Calculated properties

| crystal | symmetry | functional | remark | GeBiSbTe4–GeScSbTe4 mixing energy (R3m endmembers as reference) [meV per atom] |
|---|---|---|---|---|
| rhombohedral Ge2ScBiSb2Te8 | R3m, No. 160 | DFT-LDA | doubtful: it includes the strain energy of another functional's geometry | 6.885 |